Calculated properties

crystal & symmetry & theory & remark & result & measured \\
\hline
orthorhombic cadmium silicon arsenide & Pna2$_1$ & r2SCAN+rVV10 & - & enthalpy of formation -0.2 eV/atom & CdSiAs2 (I-42d): formation enthalpy = -74.5 kJ/mol \\
trigonal SmCuZnAs$_2$ (samarium copper zinc arsenide) & P3m1 & r2SCAN & - & average volume per atom 20 Å³/atom & - \\
KBaP & P-62m & r2SCAN+rVV10 & without LO-TO splitting & highest phonon wavenumber at q = 0 (without LO–TO splitting) 240 cm⁻¹ & - \\
orthorhombic Cs$_3$BaF$_5$ (cesium barium fluoride) & Amm2 & r2SCAN & - & net magnetic moment μ 0.0 Bohr magnetons per atom & - \\
rhombohedral Sr$_2$Cd$_2$P$_2$Te & R$\bar{3}$m & r2SCAN+rVV10 & - & calculated Kane energy parameter of the lowest vertical band-to-band transition 0.00 eV; calculated optical absorption edge minus bandgap 0.29 eV & - \\
cubic UNpCo$_2$ intermetallic & P2$_1$3 & r2SCAN & - & charge-current spin polarization P$_j$ (majority spin positive) 0.0 %; ħω_p (minimum over directions) 1.80 eV; maximum plasma frequency over all directions 1.80 eV; ρ × λ 23.2 10⁻¹⁶ Ω m²; ρλ figure of merit along the optimum axis 23.2 10⁻¹⁶ Ω m²; resistivity scaling figure of merit ρ$_0$ × λ (worst axis) 23.2 10⁻¹⁶ Ω m² & - \\
hexagonal NaZr$_3$Te$_3$ (sodium zirconium telluride) & P6$_3$/m & r2SCAN+rVV10 & - & enthalpy of formation -0.8 eV/atom & - \\
triclinic Li$_2$TiGeO$_5$ & P1 & r2SCAN+rVV10 & - & enthalpy of formation -2.4 eV/atom & - \\
tetragonal Rh$_2$TlP$_2$ (rhodium thallium phosphide) & I4/mmm & r2SCAN & - & average volume per atom 20 Å³/atom & - \\
orthorhombic CsInSCl$_2$ & Pnma & an optimally tuned hybrid with spin-orbit coupling & - & calculated band gap E$_g$ 5.1 eV & - \\
monoclinic K$_2$In$_2$SnO$_6$ (potassium indium tin oxide) & C2/m & HSE06 & - & enthalpy of formation -1.7 eV/atom & - \\
MgPb2P2 & R-3m & r2SCAN & - & net magnetic moment μ 0.0 Bohr magnetons per atom & - \\
cubic CsKO (cesium potassium oxide) & F$\bar{4}$3m & r2SCAN+rVV10 & - & average volume per atom 25 Å³/atom & - \\
β-tellurium monoiodide & - & r2SCAN+rVV10 & - & electron density-of-states effective mass 0.72 m₀; minimum directional electron effective mass 0.17 m₀; electron effective mass in the heaviest direction 5.89 m₀; energy separation to the next conduction band at the CBM 0.06 eV; hole density-of-states effective mass 2.43 m₀; lowest hole effective mass in any crystal direction 0.93 m₀ & - \\
monoclinic K$_2$Be$_2$TeS$_4$ & C2/m & HSE06 & - & calculated smallest direct band-gap energy E$_g$,dir 2.65 eV & - \\
hexagonal KNbS$_2$ (potassium niobium sulfide) & P6$_3$/mmc & r2SCAN+rVV10 & - & enthalpy of formation -1.4 eV/atom & - \\